## NH3 adsorbed on Si-terminated hexagonal MoSi2(10-11)
rev-vdW-DF2 results
nearest surface Si distance from adsorbate N: 1.99 Å
N–H bond distance in the adsorbate: 1.03 Å

## pyridine adsorbed on bare CoSi2(111), ending in a Si-Co-Si trilayer, coverage 0.91 per nm², intact
vdW-DF2 results
minimum N-Si distance between adsorbate N and surface Si: 2.01 Å

## MeNH2 adsorbed on bare NiSi(010), in the setting Pnma, whose b is the shortest axis, coverage 0.89 per nm², intact
rev-vdW-DF2 results
remark: the thin slab distorts; the surface is metastable, as it has a lower form
minimum N-Si distance between adsorbate N and surface Si: 1.96 Å